Computed values

Task: estimate the DFT-PBE result for a neutral In vacancy defect in ordered ScIn$_{0.5}$Ga$_{0.5}$O$_{3}$ (#146) (40-atom cell).
Answer: M$_{tot}$ per cell 3 μ_B and largest atomic spin magnetic moment 0.506 μ_B

Q: What does DFT-PBE give for a substitutional Ge impurity at the Bi site in a sheet of MnBi$_{2}$Se$_{2}$Te$_{2}$ (1 in 8)?
A: The M$_{tot}$ per cell is 19 μ_B and the largest atomic spin magnetic moment is 4.122 μ_B.